When the interface between a-Zn$_{0.6}$Sc$_{0.4}$O$_{1.2}$ and SiGe$_3$ is calculated with r2SCAN meta-GGA (remark: a learned potential made the glass; this method failed its lab check), the dielectric layer mass density is 4.674 g/cm3 and the optical dielectric constant of the insulator is 4.078.
When ScNi2 on AlGaN2(10-10) is calculated with r2SCAN with HSE06 band edges (remark: this method failed its lab check), the n-type SBH is 2.10 eV and the p-type SBH is 2.08 eV.
We ran r2SCAN meta-GGA on Ti dopant on the interfacial Ni site of the NiSi(010)/Si(001) contact (0.84·10¹⁴ at./cm²) (remark: another sort of site lies lower; an idealized interface; this method failed its lab check) and found that its segregation energy from bulk NiSi is -0.90 eV and its change in n-type Schottky barrier height (doped − undoped) is -0.01 eV.
We ran r2SCAN+rVV10 on P-6m2 GaSe(0001) with a P4bm Ba$_2$TiSi$_2$O$_8$(100) overlayer and found that its ideal work of separation is 0.26 J/m2, its shortest nearest-neighbor distance across the interface is 2.98 Å and its dipole-induced potential shift at the interface is -0.38 eV.
We ran r2SCAN with HSE06 band edges on the interface between crystalline AuTi and a-Al$_2$O$_3$ (remark: a learned potential made the glass; doubtful) and found that its p-type SBH is 4.407 eV.
When TaCr2 on GaSb(110) is calculated with r2SCAN with HSE06 band edges (remark: this method failed its lab check), the n-type SBH is 0.37 eV and the p-type SBH is 0.17 eV.
We ran r2SCAN meta-GGA on a Zr$_3$Ga$_2$/c-BN(110) stack and found that its interfacial energy is 2.71 J/m2.
When the interface between a-Hf$_{0.7}$In$_{0.3}$O$_{1.85}$ and GaN is calculated with r2SCAN with hybrid band edges (remark: a learned potential made the glass), the ΔE$_v$ (GaN relative to Hf$_{0.7}$In$_{0.3}$O$_{1.85}$) is 1.189 eV.
We ran r2SCAN with HSE06 band edges on Nb6C5 on InGaAs2(001) (remark: this method failed its lab check) and found that its n-type SBH is -0.18 eV and its p-type SBH is 0.70 eV.
When Fm-3m AgCl(110) with a Pnma YFeO$_3$(001) overlayer is calculated with r2SCAN+rVV10, the ideal work of separation is 1.20 J/m2, the shortest nearest-neighbor distance across the interface is 2.26 Å and the dipole-induced potential shift at the interface is -0.67 eV.
We ran r2SCAN+rVV10 with HSE06 band edges on Lu2O3 (110) deposited on BaSnF6 (01-12) and found that its ΔE$_v$ (Lu$_2$O$_3$ relative to BaSnF$_6$) is 3.22 eV and its ΔE$_c$ (Lu$_2$O$_3$ relative to BaSnF$_6$) is 1.19 eV.
When the junction between Ge and Hg$_{0.25}$Zn$_{0.375}$Mg$_{0.375}$S, strained to Ge (110) is calculated with HSE06 + spin-orbit coupling, the ΔE$_v$ (Ge relative to Hg$_{0.25}$Zn$_{0.375}$Mg$_{0.375}$S) is 2.078 eV, the computed E$_g$(Ge) is 0.716 eV and the computed E$_g$(Hg$_{0.25}$Zn$_{0.375}$Mg$_{0.375}$S) is 2.539 eV.